DFT results

Q: What does DFT (r2SCAN) give for PbCdF4 in P4/mmm?
A: The calculated direct gap E$_g$^dir is 4.24 eV and the calculated band-gap energy (incl. SOC) is 3.48 eV.

Q: What does r2SCAN+rVV10 give for monoclinic I$_4$NaRbTl$_2$ in P2/m?
A: The calculated direct gap E$_g$^dir is 3.08 eV and the calculated band-gap energy (incl. SOC) is 2.72 eV.

Task: estimate the hybrid DFT (HSE06) result for orthorhombic La$_2$Se$_7$U$_2$ in Imm2.
Answer: calculated direct gap E$_g$^dir 1.24 eV

Task: estimate the hybrid DFT (HSE06) result for Mn$_2$S$_4$Si olivine.
Answer: calculated direct gap E$_g$^dir 2.52 eV